DFT results

Calculations on cubic SrTiO₃ (100) with a trigonal La₂O₂S (011̄1) overlayer with r2SCAN+rVV10 yield a work of separation per unit area of 1.51 J m⁻², a shortest film–substrate distance of 1.96 Å and an interface dipole Δ of -0.749 eV.